We ran DFT-r2SCAN on LiVH2 (P4/mmm) and found that its largest atomic moment is 1.76 μB, its magnetisation is 0.00 T, its size of the spin polarisation at Fermi level is 0.0 % and its lead of parallel spins over the best other order is -569 meV per magnetic atom.
When Ce2CoCu3Si4 (No. 134) is calculated with DFT-r2SCAN, the largest atomic moment is 1.43 μB, the magnetisation is 0.00 T and the size of the spin polarisation at Fermi level is 60 %.